[r²SCAN] Zr₂TaB₆ (P6/mmm): mean Bader charge (Zr) = 1.64 e, mean Bader charge (Ta) = 1.48 e, mean Bader charge (B) = -0.79 e